Simulation summary

When TaNb2Al9 (C2/m) is calculated with PET-OMat-S (machine-learned potential), the shear modulus (VRH average) is 92.74 GPa, the E$_{Hill}$ is 223.1 GPa, the Poisson's ratio ν$_H$ in the Hill approximation is 0.203, the longitudinal sound velocity v$_l$ (polycrystalline) is 6.874 km/s, the aggregate shear-wave velocity V$_S$ is 4.197 km/s and the elastic Debye temperature θ$_D$ is 547.4 K.

When a Li dopant on a Ti site in CaTi$_2$O$_4$ (Cmcm, #63) (sublattice concentration 1/12) is calculated with r2SCAN+D3(BJ)+SOC, the substitution energy E$_{sub}$ is -0.17 eV.

We ran rev-vdW-DF2 on RuPSe (P2$_1$/c, #14) and found that its calculated energy band gap is 0.28 eV.

We ran BEEF-vdW on a BaLaCuS$_3$(010) slab (P2$_1$/m, #11) (8.1 Å thick) (remark: doubtful: it includes the strain energy of another functional's geometry) and found that its E$_{surf}$ is 0.70 J m⁻².

When a Cu dopant on a Zn site in ordered Mg$_{0.5}$Zn$_{0.5}$TlF$_3$ (Fm$\bar{3}$m, #225) (sublattice concentration 1/4) is calculated with B3PW91, the calculated HOMO-LUMO energy gap ΔE$_{HL}$ is 2.897 eV, the total spin moment per cell is 1 μB and the largest local magnetic moment (spin contribution) is 0.860 μB.

We ran PET-MAD-S 1.6 (machine-learned potential) on Mg$_3$RhAg$_2$ (P4/mmm, #123) and found that its bulk modulus B is 78 GPa.

We ran hybrid DFT (HSE06) on a neutral Zr vacancy in ZrTa2WC4 (I-4m2) (32-atom cell, from the pure elements) (remark: doubtful: it includes the strain energy of another functional's geometry) and found that its ΔE$_f$ is 4.62 eV.

When neutral antisite Sr on the Hf sublattice in Ba$_2$SrHf$_2$O$_7$ (I4/mmm, #139) (supercell size: 24 atoms) is calculated with BEEF-vdW (remark: doubtful: the moment doesn't fit the electron count, so bands are partly filled on this k-mesh), the total spin moment per cell is 1.672 μB and the largest local magnetic moment (spin contribution) is 0.290 μB.

When a neutral Al-on-Ni antisite (next to 3 Al, 3 Ni and 6 Pt) in Pt4Ni3Al2 (C2/m) (36-atom cell) is calculated with r2SCAN+rVV10, the N(E) within ~0.4 eV of E$_F$ is 0.851 states/eV per atom.

When a neutral Zr self-interstitial in Ni$_2$ZrSnO$_6$ (R3, #146) (supercell size: 40 atoms) is calculated with GAM (remark: not the ground state), the calculated HOMO-LUMO energy gap ΔE$_{HL}$ is 0.000 eV.

When a MgCdZnSe$_3$(11$\bar{2}$0) slab (P3m1, #156) (10.4 Å thick) is calculated with rSCAN (remark: doubtful: it includes the strain energy of another functional's geometry), the E$_{surf}$ is 0.40 J m⁻².

We ran r2SCAN+D3(BJ)-ATM on a neutral missing O atom (1-fold site) in SrHfV$_2$O$_8$ (P$\bar{3}$m1, #164) (supercell size: 36 atoms) and found that its total spin moment per cell is 2 μB and its largest local magnetic moment (spin contribution) is 1.284 μB.

When Ti$_4$Mo$_3$ (C2/m, #12) is calculated with DFT (r2SCAN), the V/N is 16.1 Å3/atom.

We ran DFT (r2SCAN) on neutral antisite Pb on the K sublattice in K$_2$CuPbN$_6$O$_{12}$ (Fmmm, #69) (supercell size: 44 atoms) (remark: doubtful: this method may have relaxed the cell to another structure than the given one) and found that its N(E) within ~0.4 eV of E$_F$ is 0.114 states/eV per atom and its near-E$_F$ spin polarization is -33.45 %.

When the (10-10) surface of AuRhO2 (P63/mmc) (10.6 Å film) is calculated with HISS+SOC, the calculated minimum direct energy gap is 1.586 eV.

We ran AM05 on a La dopant on a Ca site (6-fold site) in Ca$_4$PdO$_6$ (R$\bar{3}$c, #167) (sublattice concentration 1/16) and found that its total spin moment per cell is 1 μB and its largest local magnetic moment (spin contribution) is 0.210 μB.

When a (100) film of Mn3Ga2Al2 (about 8 Å thick (on the ordered crystal's own axes), with Tl for the outermost Al) is calculated with hybrid DFT (HSE06), the N(E) within ~0.2 eV of E$_F$ is 0.355 states/eV per atom, the near-E$_F$ spin polarization is -43.69 % and the largest local magnetic moment (spin contribution) is 3.957 μB.

We ran PET-OMat-S (machine-learned potential) on RuNi$_3$Al$_4$ (P4/mmm, #123) and found that its lowest optical phonon frequency at Γ (imaginary shown as negative) is 106.0 cm-1.

When the (010) surface of Ca2HfPbO6 (P21/c) (8.7 Å film) is calculated with hybrid DFT (HSE06), the calculated minimum direct energy gap is 3.224 eV.

We ran DFT-PBEsol on BaMgAl$_2$Si (Imm2, #44) (remark: without LO-TO splitting) and found that its top zone-centre optical mode is 348 cm-1.

We ran HISS on a (100) slab of BaCuCrAs2 (I-4m2) (4.1 Å thick film) (remark: doubtful) and found that its calculated energy band gap is 0.61 eV.

When a Ru$_4$RhAl$_5$(110) slab (P4/m, #83) (9.4 Å thick) is calculated with r2SCAN+SOC, the workfunction is 4.16 eV.

We ran DFT (r2SCAN) on neutral antisite Se on the Pt sublattice (site 3 of 3) in VPt$_3$SSe$_7$ (Pm, #6) (supercell size: 24 atoms) and found that its N(E) within ~0.4 eV of E$_F$ is 0.341 states/eV per atom, its near-E$_F$ spin polarization is 41.17 %, its total spin moment per cell is 3.13 μB and its largest local magnetic moment (spin contribution) is 1.675 μB.

We ran DFT (r2SCAN) on Ge$_7$C (Pmm2, #25) and found that its N(E) within ~0.4 eV of E$_F$ is 0.059 states/eV per atom.

When neutral antisite In on the P sublattice (site 1 of 7) in ordered In$_{0.875}$Ga$_{0.125}$P$_{0.875}$Sb$_{0.125}$ (Cm, #8) (32 atoms per supercell, pure elements as reference) is calculated with DFT (r2SCAN) (remark: doubtful), the ΔE$_f$ is 2.31 eV.

When a neutral missing N atom (next to 4 Al) in AlBN$_2$ (P$\bar{4}$m2, #115) (32 atoms per supercell, pure elements as reference) is calculated with MS1 (remark: doubtful: it includes the strain energy of another functional's geometry), the ΔE$_f$ is 4.90 eV.

We ran hybrid DFT (HSE06) on the (100) surface of Si3Ge2Sn (I-4m2) (6.0 Å film, hydrogen-capped) and found that its EA is 3.21 eV.

We ran DFT (r2SCAN) on a neutral missing Ca atom in Ca$_2$Au$_4$Ga$_3$Sn (P$\bar{4}$m2, #115) (supercell size: 30 atoms) and found that its N(E) within ~0.4 eV of E$_F$ is 0.377 states/eV per atom.

When Ca$_2$LaYAl$_4$Si$_4$ (C2/m, #12) is calculated with DFT (LDA) (remark: doubtful: it includes the strain energy of another functional's geometry), the ΔE$_{mix}$ vs. P$\bar{3}$m1 CaLaAl$_2$Si$_2$ and P$\bar{3}$m1 CaYAl$_2$Si$_2$ is 5.640 meV per atom.

We ran hybrid DFT (HSE06) on a Sn dopant on a Cu site (site 2 of 2) in famatinite (Cu$_3$SbS$_4$) (sublattice concentration 1/12) and found that its N(E) within ~0.4 eV of E$_F$ is 0.247 states/eV per atom.

We ran DFT (r2SCAN) on a neutral missing Te atom (next to 3 Zr) in ordered Hf$_{0.8}$Zr$_{0.2}$S$_{1.6}$Te$_{0.4}$ (P3m1, #156) (supercell size: 45 atoms) and found that its N(E) within ~0.4 eV of E$_F$ is 0.275 states/eV per atom.

When a F dopant on an O site in MoOCl$_4$ (I4, #79) (sublattice concentration 1/4) is calculated with HSE06+D3(BJ), the total spin moment per cell is 1 μB and the largest local magnetic moment (spin contribution) is 0.410 μB.